Calculated properties

crystal  space group  method  result  experiment
N<sub>2</sub>H<sub>8</sub>MgF<sub>4</sub>  P2<sub>1</sub>/c  r2SCAN+rVV10 shifted to the HSE06 gap  RI (long-wavelength limit) 1.43; electronic dielectric constant 2.05; refractive index at a wavelength of 589 nm 1.44; optical anisotropy Δn in the long-wavelength limit 0.014; optical birefringence at 589 nm 0.014; Abbe number V<sub>d</sub> 110  -
AgSr<sub>2</sub>Cl<sub>6</sub>  P2<sub>1</sub>/c  r2SCAN+rVV10 shifted to the HSE06 gap  RI (long-wavelength limit) 1.98; electronic dielectric constant 3.93; refractive index at a wavelength of 589 nm 2.08; optical anisotropy Δn in the long-wavelength limit 0.243; optical birefringence at 589 nm 0.331; direct-transition absorption onset at α = 1 × 10⁴ cm⁻¹ 1.66 eV  -
Np<sub>2</sub>BiNa<sub>3</sub>Se<sub>6</sub>  C2/m  r2SCAN+rVV10 shifted to the HSE06 gap  RI (long-wavelength limit) 2.55; electronic dielectric constant 6.51; refractive index at a wavelength of 589 nm 2.79; optical anisotropy Δn in the long-wavelength limit 0.266; optical birefringence at 589 nm 0.456; direct-transition absorption onset at α = 1 × 10⁴ cm⁻¹ 2.54 eV  -
C<sub>4</sub>H<sub>4</sub>N<sub>2</sub>O<sub>10</sub>V<sub>4</sub>Zn  Cmcm  r2SCAN+rVV10 shifted to the HSE06 gap  RI (long-wavelength limit) 2.32; electronic dielectric constant 5.39; refractive index at a wavelength of 589 nm 2.24; optical anisotropy Δn in the long-wavelength limit 0.727; optical birefringence at 589 nm 0.737; direct-transition absorption onset at α = 1 × 10⁴ cm⁻¹ 1.67 eV  -
Gd<sub>2</sub>SiO<sub>4</sub>Te  Pbcm  r2SCAN shifted to the HSE06 gap  RI (long-wavelength limit) 2.31; electronic dielectric constant 5.32; refractive index at a wavelength of 589 nm 2.42; optical anisotropy Δn in the long-wavelength limit 0.058; optical birefringence at 589 nm 0.081; Abbe number V<sub>d</sub> 12  -
C12H11IN2S  Cc  r2SCAN+rVV10 shifted to the HSE06 gap  RI (long-wavelength limit) 1.87; electronic dielectric constant 3.49; refractive index at a wavelength of 589 nm 1.93; optical anisotropy Δn in the long-wavelength limit 0.413; optical birefringence at 589 nm 0.479; Abbe number V<sub>d</sub> 19  -
LiHI  C2/m  r2SCAN+rVV10 shifted to the HSE06 gap  RI (long-wavelength limit) 1.70; electronic dielectric constant 2.91; refractive index at a wavelength of 589 nm 1.74; optical anisotropy Δn in the long-wavelength limit 0.038; optical birefringence at 589 nm 0.041; Abbe number V<sub>d</sub> 30  -
Ba<sub>2</sub>GeSe<sub>4</sub>  Ama2  r2SCAN+rVV10 shifted to the HSE06 gap  RI (long-wavelength limit) 2.34; electronic dielectric constant 5.46; refractive index at a wavelength of 589 nm 2.49; optical anisotropy Δn in the long-wavelength limit 0.071; optical birefringence at 589 nm 0.087; Abbe number V<sub>d</sub> 11  -
CdK<sub>3</sub>F<sub>7</sub>  Cm  r2SCAN shifted to the HSE06 gap  RI (long-wavelength limit) 1.45; electronic dielectric constant 2.11; refractive index at a wavelength of 589 nm 1.48; optical anisotropy Δn in the long-wavelength limit 0.213; optical birefringence at 589 nm 0.258; direct-transition absorption onset at α = 1 × 10⁴ cm⁻¹ 2.74 eV  -
MoSCl  F-43m  r2SCAN shifted to the HSE06 gap  RI (long-wavelength limit) 2.91; electronic dielectric constant 8.49; refractive index at a wavelength of 589 nm 3.34; direct-transition absorption onset at α = 1 × 10⁴ cm⁻¹ 2.10 eV; calculated absorption onset relative to the band gap 0.27 eV; direct-transition absorption onset at α = 10 × 10⁴ cm⁻¹ 2.52 eV  -
Mo<sub>4</sub>CoK<sub>4</sub>O<sub>15</sub>  P-1  r2SCAN+U shifted to the HSE06 gap  RI (long-wavelength limit) 1.92; electronic dielectric constant 3.70; refractive index at a wavelength of 589 nm 1.97; optical anisotropy Δn in the long-wavelength limit 0.037; optical birefringence at 589 nm 0.047; Abbe number V<sub>d</sub> 26  -
HfLa<sub>2</sub>O<sub>5</sub>  Cmcm  r2SCAN shifted to the HSE06 gap  RI (long-wavelength limit) 1.90; electronic dielectric constant 3.62; refractive index at a wavelength of 589 nm 1.93; optical anisotropy Δn in the long-wavelength limit 0.040; optical birefringence at 589 nm 0.042; Abbe number V<sub>d</sub> 41  -
Pb<sub>2</sub>GeS<sub>4</sub>  P2<sub>1</sub>/c  r2SCAN+rVV10 shifted to the HSE06 gap  RI (long-wavelength limit) 2.73; electronic dielectric constant 7.45; refractive index at a wavelength of 589 nm 2.97; optical anisotropy Δn in the long-wavelength limit 0.140; optical birefringence at 589 nm 0.194; Abbe number V<sub>d</sub> 8.9  -
C<sub>6</sub>H<sub>4</sub>S<sub>4</sub>  P2<sub>1</sub>/c  r2SCAN+rVV10 shifted to the HSE06 gap  RI (long-wavelength limit) 2.08; electronic dielectric constant 4.32; refractive index at a wavelength of 589 nm 2.24; optical anisotropy Δn in the long-wavelength limit 0.426; optical birefringence at 589 nm 0.542; direct-transition absorption onset at α = 1 × 10⁴ cm⁻¹ 2.39 eV  -
CrPuO<sub>6</sub>H<sub>2</sub>  P-1  r2SCAN shifted to the HSE06 gap  RI (long-wavelength limit) 2.84; electronic dielectric constant 8.07; refractive index at a wavelength of 589 nm 2.73; optical anisotropy Δn in the long-wavelength limit 1.036; optical birefringence at 589 nm 1.298; direct-transition absorption onset at α = 1 × 10⁴ cm⁻¹ 1.39 eV  -
Ho<sub>2</sub>O<sub>3</sub>  P-3m1  r2SCAN shifted to the HSE06 gap  RI (long-wavelength limit) 1.98; electronic dielectric constant 3.93; refractive index at a wavelength of 589 nm 2.01; optical anisotropy Δn in the long-wavelength limit 0.039; optical birefringence at 589 nm 0.039; Abbe number V<sub>d</sub> 46  Ho2O3 (Ia-3): refractive index = 1.96, electronic permittivity = 3.56 (optical region, evaporated thin film)
SrBa<sub>5</sub>Te<sub>6</sub>  C2/m  r2SCAN+rVV10 shifted to the HSE06 gap  RI (long-wavelength limit) 2.33; electronic dielectric constant 5.42; refractive index at a wavelength of 589 nm 2.53; optical anisotropy Δn in the long-wavelength limit 0.001; optical birefringence at 589 nm 0.001; direct-transition absorption onset at α = 1 × 10⁴ cm⁻¹ 2.73 eV  -
Ge<sub>3</sub>As<sub>4</sub>  P-43m  r2SCAN shifted to the HSE06 gap  RI (long-wavelength limit) 4.01; electronic dielectric constant 16.1; refractive index at a wavelength of 589 nm 4.77; direct-transition absorption onset at α = 1 × 10⁴ cm⁻¹ 1.10 eV; calculated absorption onset relative to the band gap 0.46 eV; direct-transition absorption onset at α = 10 × 10⁴ cm⁻¹ 1.66 eV  -
Na3Nd2TmTe6  C2/m  r2SCAN+rVV10 shifted to the HSE06 gap  RI (long-wavelength limit) 2.64; electronic dielectric constant 6.94; refractive index at a wavelength of 589 nm 3.00; optical anisotropy Δn in the long-wavelength limit 0.178; optical birefringence at 589 nm 0.333; direct-transition absorption onset at α = 1 × 10⁴ cm⁻¹ 2.72 eV  -
CsBa2Fe2F11  I4/mmm  r2SCAN+U shifted to the HSE06 gap  RI (long-wavelength limit) 1.51; electronic dielectric constant 2.28; refractive index at a wavelength of 589 nm 1.52; optical anisotropy Δn in the long-wavelength limit 0.003; optical birefringence at 589 nm 0.002; Abbe number V<sub>d</sub> 57  -
Na2TlTiCl6  P1  r2SCAN+U+rVV10 shifted to the HSE06 gap  RI (long-wavelength limit) 1.80; electronic dielectric constant 3.25; refractive index at a wavelength of 589 nm 1.85; optical anisotropy Δn in the long-wavelength limit 0.019; optical birefringence at 589 nm 0.023; direct-transition absorption onset at α = 1 × 10⁴ cm⁻¹ 2.81 eV  -
YCaLiS<sub>3</sub>  C2/m  r2SCAN shifted to the HSE06 gap  RI (long-wavelength limit) 2.28; electronic dielectric constant 5.20; refractive index at a wavelength of 589 nm 2.40; optical anisotropy Δn in the long-wavelength limit 0.040; optical birefringence at 589 nm 0.047; direct-transition absorption onset at α = 1 × 10⁴ cm⁻¹ 3.28 eV  -
ScAg<sub>2</sub>YO<sub>4</sub>  P-3m1  r2SCAN shifted to the HSE06 gap  RI (long-wavelength limit) 2.13; electronic dielectric constant 4.55; refractive index at a wavelength of 589 nm 2.21; optical anisotropy Δn in the long-wavelength limit 0.084; optical birefringence at 589 nm 0.108; Abbe number V<sub>d</sub> 20  -
KCrSe2  R-3m  r2SCAN shifted to the HSE06 gap  RI (long-wavelength limit) 2.65; electronic dielectric constant 7.02; refractive index at a wavelength of 589 nm 3.22; optical anisotropy Δn in the long-wavelength limit 0.307; optical birefringence at 589 nm 0.620; direct-transition absorption onset at α = 1 × 10⁴ cm⁻¹ 2.18 eV  -
KBrO<sub>4</sub>  Pnma  r2SCAN shifted to the HSE06 gap  RI (long-wavelength limit) 1.64; electronic dielectric constant 2.69; refractive index at a wavelength of 589 nm 1.66; optical anisotropy Δn in the long-wavelength limit 0.014; optical birefringence at 589 nm 0.014; Abbe number V<sub>d</sub> 52  -
C<sub>15</sub>H<sub>10</sub>ClNOS<sub>2</sub>  P-1  r2SCAN+rVV10 shifted to the HSE06 gap  RI (long-wavelength limit) 1.92; electronic dielectric constant 3.68; refractive index at a wavelength of 589 nm 2.00; optical anisotropy Δn in the long-wavelength limit 0.385; optical birefringence at 589 nm 0.459; Abbe number V<sub>d</sub> 13  -
Hf<sub>2</sub>ZnNa<sub>2</sub>Se<sub>6</sub>  C2/m  r2SCAN+rVV10 shifted to the HSE06 gap  RI (long-wavelength limit) 2.70; electronic dielectric constant 7.30; refractive index at a wavelength of 589 nm 3.13; optical anisotropy Δn in the long-wavelength limit 0.391; optical birefringence at 589 nm 0.746; direct-transition absorption onset at α = 1 × 10⁴ cm⁻¹ 2.35 eV  -
Ga<sub>4</sub>MnHgS<sub>8</sub>  P-4  r2SCAN shifted to the HSE06 gap  RI (long-wavelength limit) 2.35; electronic dielectric constant 5.53; refractive index at a wavelength of 589 nm 2.47; optical anisotropy Δn in the long-wavelength limit 0.027; optical birefringence at 589 nm 0.031; Abbe number V<sub>d</sub> 14  -
C<sub>13</sub>H<sub>16</sub>BNO<sub>2</sub>  C2/c  r2SCAN+rVV10 shifted to the HSE06 gap  RI (long-wavelength limit) 1.67; electronic dielectric constant 2.79; refractive index at a wavelength of 589 nm 1.71; optical anisotropy Δn in the long-wavelength limit 0.318; optical birefringence at 589 nm 0.366; Abbe number V<sub>d</sub> 25  -
RbLiTeCl6  P312  r2SCAN+rVV10 shifted to the HSE06 gap  RI (long-wavelength limit) 1.92; electronic dielectric constant 3.69; refractive index at a wavelength of 589 nm 2.02; optical anisotropy Δn in the long-wavelength limit 0.021; optical birefringence at 589 nm 0.029; Abbe number V<sub>d</sub> 12  -
V<sub>2</sub>KRbBr<sub>8</sub>  R-3  r2SCAN+U+rVV10 shifted to the HSE06 gap  RI (long-wavelength limit) 1.78; electronic dielectric constant 3.17; refractive index at a wavelength of 589 nm 1.84; optical anisotropy Δn in the long-wavelength limit 0.002; optical birefringence at 589 nm 0.003; Abbe number V<sub>d</sub> 17  -
C<sub>15</sub>H<sub>11</sub>I<sub>2</sub>MnN<sub>3</sub>  C2/c  r2SCAN+rVV10 shifted to the HSE06 gap  RI (long-wavelength limit) 1.88; electronic dielectric constant 3.54; refractive index at a wavelength of 589 nm 1.95; optical anisotropy Δn in the long-wavelength limit 0.343; optical birefringence at 589 nm 0.393; direct-transition absorption onset at α = 1 × 10⁴ cm⁻¹ 2.97 eV  -